Computed values

W [Im-3m], randomly distributed substitutional Ni on W sites, 3.0 defects per 100 lattice sites
functional: r2SCAN on PBEsol geometries
approximate W share of the projected DOS at the Fermi level: 92 %
approximate Ni share of the projected DOS at the Fermi level: 8 %